Computed values

Q: What does one-shot HSE06 on r²SCAN+rVV10 orbitals and geometries give for an unsupported MgO(100) film (NaCl structure, Fm-3m, 8 cation layers) (2×2 cell, with 5 H2O taken up on each face per 35 Å² cell) (remark: not checked against measurements; some molecules are loosely bound and turn easily; sensitive to the arrangement of H)?
A: The Δ(E_vac − E_VBM) relative to the bare film (bulk VBM, mean of the two faces) is -0.89 eV.

Task: estimate the HISS result for a Ga dangling bond (backed by three N) near the interface of SiO2 on GaN(1-100) (0.7 Å into the GaN from interface 1, total charge 0, reaction: Ga• + H2 → Ga-H + H) (remark: one path at one site in one model; a doubtful saddle; no saddle lies above both ends; not checked against measurements).
Answer: ΔETS vs. DB⁰ + H2(g) 1.32 eV

Task: estimate the ωB97M-V/SMD//B3LYP-D4 with 12 explicit outer waters plus a DLPNO-CCSD(T) correction found without them result for ligand exchange in water (C2H7NO + [In(C2H7NO)(H2O)4]³⁺ ⇌ [In(C2H7NO)2(H2O)2]³⁺ + 2 H2O) (ligand, in any protonation state: ethanolamine) (remark: the same calculation in ωB97M-V/SMD missed its lab check; the method's mean absolute error on like measurements is 2.3 log units; a structure keeps a stray imaginary mode).
Answer: log10 of the complex formation constant at 25 °C 4.2

Q: What does r²SCAN+rVV10 give for a gain peak (mostly the O-H stretch of hydrogen-bonded OH bonded to two Hf) in the infrared difference spectrum (after less before, reacting groups only, field normal to the surface, 20 cm-1 line width) of the step O-H* + O-HfCl3* → (O)2HfCl2* + HCl (earlier: HfCl4 binds at O-H and loses Cl as HCl) on hydroxylated monoclinic HfO2(-111), with 2.3 terminal OH and 2.3 bridging OH per nm² (1.3 nm² cell) (remark: such values missed their lab check in r2SCAN+rVV10; the product may have lower forms)?
A: The harmonic frequency is 3127 cm-1.

Q: What does ωB97M-V//r²SCAN+rVV10 give for the reaction O-H* + GeCl4 → O-GeCl3* + HCl on amorphous SiO2 with 4.1 OH per nm² (1.45 nm² cell) (remark: r2SCAN+rVV10 missed its lab check on barriers; a higher saddle may lie on the way; one patch of a glass that a learned potential made; the adsorbed and transition states count from slightly different forms of the surface; the slab has a lower form)?
A: The reaction barrier from the adsorbed state is 1.14 eV.

Task: estimate the LAK ΔSCF on r²SCAN geometries result for an In atom (with a share of the trapped electrons; neighbours O at 2.10, 2.17, 2.19 and 2.23 Å; nearest metal In at 2.88 Å; 3.65 Å from the defect) at interstitial H (charge -1; as a hydroxyl; nearest metals Zn at 2.3 Å, Zn at 2.3 Å, Zn at 2.4 Å, Zn at 2.5 Å and Zn at 2.7 Å) in a-In-Zn-O (cation ratio In:Zn = 1:3) (remark: not checked against measurements; a learned potential made the glass; it may ionize in a larger cell; metals trap two of the electrons, and in HSE06 such forms are almost never as stable as charge +1; includes a lasting rearrangement of the glass; without the cell's charged background, about 0.2 eV higher per unit of positive charge).
Answer: In 3d binding energy relative to the average for indium in the defect-free film -0.46 eV

Q: What does PBEsol at r²SCAN's lattice give for Si_i in beta-silicon nitride (charge +2, C1 symmetry)?
A: The average Si–N bond length over 2 bonds to the defect Si is 2.168 angstrom.

Q: What does transition-state theory on rev-vdW-DF2//r²SCAN+rVV10 give for the reaction ethanedithiol → C2H5S2* + H* (by S-H scission; ethanedithiol = 1,2-ethanedithiol) on amorphous Al2O3 with 7.2 OH per 100 Å² of surface (1.11 nm² cell, gas at 10 Pa) (remark: this method missed its lab check on sticking probabilities; one patch of a glass that a learned potential made; the slab has a lower form; with estimated vibrations)?
A: The log k (base 10, k in s⁻¹) for the surface reaction from the adsorbed state at 250 °C is 5.5.

Q: What does r²SCAN + Boltzmann transport with a constant mean free path give for Ca3Ga5 (Cmcm) (r2SCAN structure, axes a < b < c) (remark: not checked against measurements)?
A: The relative resistivity change in a transverse magnetic field (orbital effect, averaged over three axes, B times mean free path of 100 T nm) is 1.8 %, the relative resistivity change in a transverse magnetic field (orbital effect, averaged over three axes, B times mean free path of 1000 T nm) is 57 %, the longitudinal orbital magnetoresistance Δρ/ρ at Bℓ = 100 T nm, averaged over three axes is 0.68 % and the longitudinal orbital magnetoresistance Δρ/ρ at Bℓ = 1000 T nm, averaged over three axes is 12 %.

Task: estimate the r²SCAN with HSE06 band edges result for Mg_Zr in baddeleyite (zirconia) (with the pure elements as reservoirs) (remark: not checked against measurements).
Answer: formation energy ΔEf with the Fermi level at the center of the bandgap 4.72 eV and energetically most favorable charge state, Fermi level halfway between VBM and CBM -2 e

Task: estimate the CCSD(T)//ωB97X-D3(BJ) result for dissociative electron capture by gaseous TaF2Cl3 to give TaF2Cl2⁻ and atomic chlorine (remark: not checked against measurements).
Answer: thermochemical threshold at 0 K 1.90 eV

Task: estimate the DFT-PBEsol result for O at the asymmetric 31° grain boundary (-5 -3 4)/(-3 2 1) in θ-CuAl2 (lowest arrangement found, 3.63 solute atoms per nm²) (remark: not checked against measurements; the solute changed the boundary's structure).
Answer: mean energy of segregation per solute atom from its most stable position in bulk CuAl2 (negative if exothermic) -0.23 eV

Task: estimate the DFT-HSE06 result for Cl interstitial in amorphous In-Ga-Zn-O (In:Ga:Zn = 2:2:1) (Fermi level at the conduction band minimum, against ½Cl2) (remark: a learned potential made the glass; not checked against measurements).
Answer: σ(E_f) over sites, q = -1 0.55 eV

Q: What does PBEsol on HSE06 geometries give for the model's 9 Al atoms bonded to three O and one As in the amorphous Al2O3 in a stack of Al2O3 on In0.5Ga0.5As(001) (As-term.) (remark: atoms' shifts narrowly missed their lab check; one small model of the interface; the alloy is an ordered stand-in; the frozen core made Al's shifts 12% off in test molecules)?
A: The average initial-state Al 2p core-level shift relative to the mean binding energy inside the amorphous Al2O3 is -0.07 eV, the minimum Al 2p binding-energy shift in the initial-state approximation, referenced to the mean line inside the amorphous Al2O3 layer is -0.85 eV and the Al 2p ΔBE_max (initial state, vs. a-Al2O3 interior mean) is 0.36 eV.

Task: estimate the r²SCAN with semicore states result for an In atom (bonded to 5 O at 2.06 to 2.32 Å) in reduced-density amorphous InGaZnO4 (ρ = 4.75 g cm⁻³) (defect-free, quenched sample 3) (remark: such values missed their lab check, which had only other elements; a learned potential made the glass; the sign means little, as η is near 1).
Answer: indium-115 quadrupolar coupling C_Q 225 MHz

Task: estimate the TASK result for O vacancy with added N near the amorphous SiO2/amorphous InGaZnO4 interface (model 2) (1.8 Å into the amorphous SiO2 from interface 2) (remark: one site in one model; the same calculation in HSE06 missed its lab check).
Answer: +2/+1 CTL referenced to the VBM of amorphous InGaZnO4 0.29 eV, +1/0 CTL referenced to the VBM of amorphous InGaZnO4 0.62 eV and 0/-1 CTL referenced to the VBM of amorphous InGaZnO4 0.92 eV

Task: estimate the r²SCAN on r²SCAN+rVV10 geometries result for the adsorbed product of the step MoO2Cl* → MoO2* + Cl* (earlier: MoO2Cl2 dissociates at its bond to Cl) on clean anatase-TiO2(101) slab (coverage 0.86 per nm²) (remark: the product may have lower forms).
Answer: vacuum-level shift upon adsorption (vs. the adsorbate-free surface) 0.83 eV

Q: What does HSE06 on r²SCAN geometries give for an O atom (bonded to 1 Ga and 3 Zn; 3.59 Å from the defect) at an O vacancy (charge 0; the missing O was bonded to 1 In and 2 Zn; nearest metals Zn at 1.6 Å, Zn at 1.7 Å, In at 1.9 Å, Zn at 3.0 Å and Zn at 3.0 Å) in amorphous phase of In-Ga-Zn-O with 1:3:6 cation stoichiometry (remark: such values missed their lab check; a learned potential made the glass)?
A: The ¹⁷O NMR quadrupolar coupling parameter C_Q is -2.12 MHz.

Q: What does RPBE//rev-vdW-DF2 give for the surface reaction BH2Cl_ads → BHCl_ads + H_ads on single-crystal Rh(111) (remark: not checked against measurements)?
A: The ΔE_rxn (species adsorbed separately) is 0.28 eV.

Task: estimate the optB88-vdW//rev-vdW-DF2 result for the reaction HCl* → Cl* + H* on Al/Ni-terminated NiAl(110) (remark: not checked against measurements).
Answer: ΔE_rxn (species adsorbed separately) -1.07 eV

Task: estimate the RPBE//rev-vdW-DF2 result for the reaction Ni(CH2CHCH2)(Cp)* → Ni(CH2CHCH2)* + (Cp)* on Ni/Si-terminated NiSi(111) precovered with 2.6 Si per nm² (1.16 nm² cell) (remark: DFT didn't follow the whole path).
Answer: intrinsic activation energy of the surface step, from the adsorbed reactant 0.98 eV and Ea,app (from the gas-phase reactant) 0.53 eV

Q: What does HSE06 on r²SCAN+rVV10 geometries give for P21/c Hf0.5Zr0.5O2 with 6.25% of the cations replaced by Al, charge-balanced by O vacancies at 1.56% site concentration (clamped to the polar phase's (001) plane at -1% biaxial strain, in its own lowest orientation, one quasi-random Hf15Zr15Al2O63 cell) (remark: not checked against measurements)?
A: The ΔE_HOMO relative to the polar Pca2_1 film, aligned at the anions is -0.06 eV and the lowest unoccupied level relative to that of the polar Pca21 film, aligned at the anions is 0.12 eV.

Q: What does ωB97M-V//ωB97X-D3(BJ) give for the dissociation of MoCl6⁻ into MoCl5 and Cl⁻ in the gas phase (remark: not checked against measurements; far from the other functionals)?
A: The 0 K dissociation energy is 2.47 eV.

Task: estimate the ωB97M-V//r²SCAN+rVV10 result for AlCl3 on fluorinated bixbyite In2O3(111) (10.1 F/nm²) (coverage 0.56 per nm², intact) (remark: not checked against measurements; one of several forms of this termination; a bond of the surface opens).
Answer: adsorption energy using one-half the total energy of free Al2Cl6 as the zero -2.17 eV